Within r2SCAN+rVV10, AsBa2GaSb (space group P2_1/m, #11) is found to have a ρλ along the worst axis of 412 ×10⁻¹⁶ Ω m².
BaF12Rb2V3 (space group C2/m, #12) was studied in r2SCAN+U, where its ΔH_f equals -3.34 eV atom⁻¹.
Fe8Nb3W (space group P3m1, #156) was studied in r2SCAN, where its absolute value of the spin moment μ_S at the W site (SOC included) equals 0.25 Bohr magnetons and its net spin magnetic moment including spin–orbit interaction equals 18.71 μB per formula unit.
Within r2SCAN+rVV10, Cl2IRu (space group Cmcm, #63) is found to have an absolute value of the spin moment μ_S at the Ru site (SOC included) of 0.18 Bohr magnetons and a net spin magnetic moment including spin–orbit interaction of 0.31 μB per formula unit.